[DFT (PBEsol)] AgCaAsO4 (I-4): bulk modulus = 43 GPa